Simulation summary

## baddeleyite-type HfO2, Sc-La pair (Sc_Hf–La_Hf)
HSE06 results
remark: the host may rearrange around La_Hf–Sc_Hf(+1); a lower state of La_Hf–Sc_Hf(+1) may be missing; the host may rearrange around La_Hf(+1)
binding energy (positive if they attract) (La_Hf(+1) + Sc_Hf(0) → La_Hf–Sc_Hf(+1)): 1.57 eV